DFT results

a-In–Ga–Zn–O with cation ratio In:Ga:Zn = 2:1:2, hydroxyl's O at interstitial H (charge +1) by r²SCAN with a full core hole (remark: such values missed their lab check; a learned potential made the glass; some sites aren't minima in HSE06; some sites include a lasting rearrangement of the glass) => onset of the O K-edge absorption (where the cross-section reaches 0.25 Mb, with 1 eV broadening, calibrated to ZnO's measured peak, mean over 14 sites) 533.40 eV, onset of the O K-edge absorption (where the cross-section reaches 0.25 Mb, with 1 eV broadening, calibrated to ZnO's measured peak, lowest of 14 sites) 532.63 eV, onset of the O K-edge absorption (where the cross-section reaches 0.25 Mb, with 1 eV broadening, calibrated to ZnO's measured peak, highest of 14 sites) 534.46 eV, scatter (1σ) of the onset of the O K-edge absorption (over 14 sites) 0.55 eV, onset of the O K-edge absorption (where the cross-section reaches 0.25 Mb, with 1 eV broadening, calibrated to ZnO's measured peak, mean over the 3 sites where it's bonded to 2 In and 1 Zn) 532.90 eV, onset of the O K-edge absorption (where the cross-section reaches 0.25 Mb, with 1 eV broadening, calibrated to ZnO's measured peak, mean over the 3 sites where it's bonded to 1 In and 1 Zn) 533.37 eV
TiN(111) bearing a full monolayer of O on the next N sites, one third of them capped with H, vs. amorphous SiO2 at 4.1 OH/nm², initial uptake of HfCl4 with no inhibitor, precursor at 10 Pa by transition-state theory on rev-vdW-DF2//r²SCAN+rVV10 (no better than guessing on published processes) (remark: this method missed its lab check on sticking probabilities; first steps on ideal surfaces, not a film's selectivity; one patch of a glass that a learned potential made; the slab has a lower form; this approach missed its lab check on selectivity; uptake on oxidised TiN may be too high) => log10 of the uptake rate on oxidised TiN over that on SiO2 (150 °C) 0.1, log10 of the uptake rate on oxidised TiN over that on SiO2 (250 °C) 0.4, log10 of the uptake rate on oxidised TiN over that on SiO2 (350 °C) 1.0